Computed values

With a mean-field microkinetic model on optB88-vdW//rev-vdW-DF2 (worse than guessing on published processes), we obtain for thermal ALD of iridium on Ir(111) from (ethylcyclopentadienyl)(1,5-cyclooctadiene)iridium with consecutive O3 and H2 pulses (doses: 10 Pa for 2 s then 100 Pa for 10 s then 100 Pa for 10 s, with 5 s purges, cod: 1,5-cyclooctadiene) (remark: this model missed its lab check; the model has no sink for the precursor's carbon, so any that stays limits growth; no growth of Ir; that may be false, as this functional puts deposition too far uphill; not yet steady) a net number of Ir atoms deposited per unit area per cycle at 100 °C of 0.00 atoms/nm².